Computed values

Crystal  Space group  Case  measured  Functional  Remark  Result
tetragonal BaZn₂As₂  -  (101)-oriented surface, 11.7 Å thick film  -  PET-OMAD-S (machine-learned potential)  -  surface energy 0.60 J/m²
SnPbSi₂Ge₄  I-4  -  -  DFT-r2SCAN  -  formation energy 0.10 eV per atom
rutile VO₂  P4₂/mnm  (100)-oriented surface, 9.1 Å thick film  -  DFT-PBEsol  -  mean distance to the nearest neighbour 1.825 Å; distance between the film's outermost nuclei 8.752 Å; shortest distance between two atoms 1.743 Å
fcc Co  -  V_{Co} (q = 0) defect, supercell of 27 atoms  -  DFT (LDA)  -  density of states within about 0.4 eV of the Fermi level 1.299 states/eV per atom; spin polarisation near the Fermi level -45.36 %; net spin moment of the cell 41.16 μB; largest spin moment on one atom 1.639 μB
ordered Ba₀.₅Sr₀.₅TiO₃  I4mm  N_{O} defect (site 2 of 2), 8.33% N doping  Ba0.5Sr0.5TiO3 (alloy, Pm-3m): optical gap 3.2 eV (film, spin-coated at 8000 rpm on Si(100), annealed 850 C, reflectance Tauc plot)  DFT-HSE06  -  theoretical widest gap near the Fermi level 1.249 eV; theoretical gap between filled and empty levels 0.000 eV; net spin moment of the cell 1 μB; largest spin moment on one atom 0.634 μB
rutile-type SiO₂  -  (110)-oriented surface, 5.9 Å thick film  SiO2 (phase not stated): electron affinity 0.9 eV  DFT-r2SCAN  -  electron affinity 3.50 eV
TiPtSi₂  Pmn2₁  -  -  DFT-PBE  -  volume 14.7 Å³ per atom
Y2TaNbO8  C2  neutral O interstitial, 24-atom cell, from the pure elements  -  DFT-PBE  -  formation energy 1.52 eV
Na2AgAl3O6  C2/m  -  -  DFT-PBE  -  formation energy -2.28 eV per atom
BaRu₂P₂  I4/mmm  -  -  DFT-PBEsol  -  density of states within about 0.2 eV of the Fermi level 0.324 states/eV per atom
ordered AlP₀.₅As₀.₅  R3m  (11-20)-oriented surface, 7.9 Å thick film  -  SevenNet-0 (machine-learned potential)  -  surface energy 0.69 J/m²
Fe₃Ni  Cmmm  -  -  DFT-PBEsol  -  theoretical band gap 0.00 eV
t-ZrO₂  -  (100)-oriented surface, 7.2 Å thick film  ZrO2 (tetragonal, P42/nmc): smallest direct gap 5.87 eV (film, nanostructure, 5 nm layers in Al2O3 nanolaminate, Al2O3 absorption subtracted, optical transmission and reflection)  HSE06@PBE  -  theoretical smallest direct gap 5.396 eV
Al₄BAs₅  R3m  V_{Al} (q = 0) defect (site 3 of 4), relative to the pure elements, supercell of 40 atoms  -  DFT-PBE  doubtful  formation energy 3.14 eV
NaCl-type HfC  -  N_{C} defect, 1-in-16 replacement  -  PET-MAD-S 1.6 (machine-learned potential)  -  substitution energy -2.30 eV
ordered In₀.₁₂₅Ga₀.₇₅Al₀.₁₂₅N  Pm  C_{N} defect (site 6 of 8), 12.5% C doping  -  TASK  doubtful: the moment doesn't fit the electron count, so bands are partly filled on this k-mesh  net spin moment of the cell 0.638 μB; largest spin moment on one atom 0.137 μB
CuInAl  -  (110)-oriented film, thickness of about 9 Å, with substitution of the outermost In by Tl  -  DFT (LDA)  -  work function 4.45 eV
ordered Sc₀.₅In₀.₅N  P3m1  (11-20)-oriented surface, 5.3 Å thick film  -  HSEsol  -  theoretical smallest direct gap 2.104 eV
ZrTiC2  P4/mmm  neutral C vacancy (next to 4 Ti and 2 Zr), 32-atom cell, from the pure elements  -  MACE-MPA-0 (machine-learned potential)  -  formation energy 0.30 eV
SrC₂N₂S₂  C2/c  Ca_{Sr} defect, 1-in-4 replacement  -  DFT-PBEsol  -  lattice constant a 9.858 Å; lattice constant b 6.464 Å; lattice constant c 7.922 Å; mean distance from the doped site to its 4 nearest neighbours 2.497 Å; change in volume per atom -2.565 %
AuCuSn2  P3m1  -  -  PET-OMat-S (machine-learned potential)  -  elastic constant C44 29.23 GPa; Poisson's ratio (Hill average) 0.349
TiSnSe4  C2/m  sheet, 2 layers  -  PBE+D3(BJ)  -  density of states within about 0.2 eV of the Fermi level 0.229 states/eV per atom
HfSTe  P3m1  -  -  DFT (LDA)  -  density of states within about 0.2 eV of the Fermi level 0.262 states/eV per atom; mean Fermi velocity 4.303 10⁵ m/s
ReSTe  F-43m  -  -  DFT-r2SCAN  doubtful: it includes the strain energy of another functional's geometry  formation energy -0.47 eV per atom